Calculated properties

B₃N₂P [I4̄m2] (-1.5% biaxial strain in the (110) plane) was studied in r²SCAN, where its (110) out-of-plane strain equals 0.650 %.

Within r²SCAN, AgIr₇ [P4/mmm] (-1% biaxial strain in the (110) plane) is found to have a (110) out-of-plane strain of 0.807 %.

Within r²SCAN, TaNi₆Sn [P4/mmm] (-1% biaxial strain in the (110) plane) is found to have a (110) out-of-plane strain of 0.798 %.

Within r²SCAN, Mn2CoAl [F-43m] (+1.5% biaxial strain in the (110) plane) is found to have a (110) out-of-plane strain of -1.063 %.

Within r²SCAN, SrAgSi₃ [I4mm] (+1.2% biaxial strain in the (110) plane) is found to have a (110) out-of-plane strain of -1.106 %.

Sr4Ti3O10 [I4/mmm] (-0.8% biaxial strain in the (110) plane) was studied in r²SCAN, where its (110) out-of-plane strain equals 0.494 %.

Within r²SCAN, InBN₂ [P4̄m2] (-0.75% biaxial strain in the (110) plane) is found to have a (110) out-of-plane strain of 0.750 %.

Within r²SCAN, tetragonal perovskite SrHfO₃ (-1.5% biaxial strain in the (110) plane) is found to have a (110) out-of-plane strain of 0.829 %.

AgAlTe2 [I-42d] (+1.6% biaxial strain in the (110) plane) was studied in r²SCAN, where its (110) out-of-plane strain equals -1.381 %.

Within r²SCAN, Mg₂CdZnSe₄ [P4̄m2] (+2% biaxial strain in the (110) plane) is found to have a (110) out-of-plane strain of -2.784 %.

SrTiSb [I4/mmm] (+1% biaxial strain in the (110) plane) was studied in r²SCAN, where its (110) out-of-plane strain equals -0.355 %.

GaAl₂N₃ [P4/nmm] (+1.2% biaxial strain in the (110) plane) was studied in r²SCAN, where its (110) out-of-plane strain equals -0.982 %.

Within r²SCAN, CdSb₂ [I4₁22] (-0.75% biaxial strain in the (110) plane) is found to have a (110) out-of-plane strain of 0.420 %.

Ga₂Se₂Te [I4₁md] (-1.5% biaxial strain in the (110) plane) was studied in HSE06, where its (110) out-of-plane strain equals 1.107 %.

Within HSE06, CdZn₃Se₄ [P4̄m2] (-1.5% biaxial strain in the (110) plane) is found to have a (110) out-of-plane strain of 1.807 %.

NbIr [P4/mmm] (-0.8% biaxial strain in the (110) plane) was studied in r²SCAN, where its (110) out-of-plane strain equals 1.113 %.